First-principles data

| crystal | space group | system | theory | remark | result |
|---|---|---|---|---|---|
| the gas-phase dissociative electron attachment e⁻ + pyrimidine → C4H3N2⁻ (SMILES [c]1cncnc1) + H | - | - | PBE0-D3(BJ)//ωB97X-D3(BJ) | not checked against measurements | thermochemical threshold energy at 0 K 3.08 eV |
| alpha-Al2O3 | - | Cu_{Al} center, in its lowest form at each charge | r²SCAN | the supercell may bias an open shell's anisotropy; not checked against measurements | lowest principal value of the elastic dipole (positive if it expands the crystal) (charge 0) 3.6 eV; middle principal value of the elastic dipole (positive if it expands the crystal) (charge 0) 4.1 eV; highest principal value of the elastic dipole (positive if it expands the crystal) (charge 0) 4.1 eV |
| dissociation of adsorbed Cu(C2H5) into Cu* and C2H5* on Cu(111) | - | - | rev-vdW-DF2 | this method missed its lab check | activation barrier from the adsorbed reactant 0.53 eV |
| bare Ru(0001) surface | - | reaction Hf(NEtMe)4 → Hf(NEtMe)3* + NEtMe* (Hf(NEtMe)4 = tetrakis(ethylmethylamido)hafnium) at a full inhibitor layer of bis(dimethylamino)dimethylsilane (bound by SiMe2(NMe2)2 → SiC6H17N2* + ½ H2; 1.9 per nm²), less one molecule per cell,, 1.57 nm² cell | r2SCAN+rVV10 | an unconfirmed saddle | Bader charge of the reacting Hf atom at the transition state 2.27 e; Bader charge of the reacting N atom at the transition state -1.13 e |
| ruthenium vacancy defect at the (100)-oriented surface of CsCl-type RuAl terminated by aluminum atoms | - | ideal cut, lowest-energy termination | r²SCAN | not checked against measurements; uses lower magnetic states in which it wasn't relaxed | effective formation energy (against the bulk, stoichiometric crystal at 300 °C) 1.60 eV |
| transition state of the gas-phase protolysis Ru(C2H5)Cp(CO)2 + HCl → Ru(C2H5)Cl(CO)2 + CpH | - | singlet path | ωB97X-V | - | H-C distance (forming bond) 1.84 Å; H-C Mayer bond order (forming bond) 0.12 |
| SiMe4 adsorbed on TiN(111), with a full layer of O in the places of the next N, and H on one O in three | - | coverage 1.08 per nm², intact | rev-vdW-DF2 | not checked against measurements; an idealized termination | adsorption energy (negative if bound) -0.46 eV |
| the gas-phase reaction AlCl2(O2CH) → AlHCl2 + CO2 | - | - | CCSD(T)//PBE0-D3(BJ) | not checked against measurements | reaction enthalpy at 298 K 176.6 kJ/mol |
| Si at the coincidence interface of Ir(111) with Ti-terminated TiN(111) | - | most stable site, one solute atom per 1.02 nm², matched at 16:13 surface cells, rotated by 13.9°, TiN strained by 0.8% and 0.8% | r²SCAN | an idealized interface, with no sites tried inside the TiN | shortest Si-Ir distance from the solute 2.66 Å; Bader charge of the Si solute 0.89 e; Hirshfeld magnetic moment of the Si solute 0.00 μB; Voronoi volume of the Si solute 14.2 Å³ |
| zinc-blende AlP | F-43m | Ta_{Al} center | r2SCAN with HSE06 band edges | such peaks were too low in GaN | emission peak if radiative (hole capture at charge 0) 1.21 eV |
| a-Zr2Al2O7 | - | one He atom, at one cell's lowest site, centred 2.19 Å from the nearest atom of the undisturbed glass, closest contact He to O 2.30 Å | PBE0-D3(BJ) on r2SCAN+rVV10 geometries | not checked against measurements; a learned potential made the glass | solution energy (from the free gas, negative if bound) 0.47 eV |
| gaseous La(SH)3 | - | - | PBE0-D3(BJ) | - | La-S distance (centre to ligand) 2.685 Å; intrinsic atomic orbital charge on the central La 1.06 e; Bader charge on the central La 1.95 e |